First-principles data

With LDA, we obtain for a 2D sheet of HfTeS₂ (remark: doubtful) a mean density of states in a window of roughly ±0.2 eV centred on EF of 0.063 states/eV per atom.
Calculations on CoPdGe in P-62m (on the lattice of IrPdGe) with LDA yield a mean density of states in a window of roughly ±0.2 eV centred on EF of 1.160 states/eV per atom, a spin polarization near the Fermi level of -57.50 % and a highest spin magnetic moment among all atomic sites of 0.809 Bohr magnetons.
Calculations on LiLaSnP2 in Pmmm with WC yield a mean density of states in a window of roughly ±0.2 eV centred on EF of 0.293 states/eV per atom.
With WC, we obtain for ordered W₀.₇₅Mo₀.₂₅N in #25 a mean density of states in a window of roughly ±0.2 eV centred on EF of 0.515 states/eV per atom.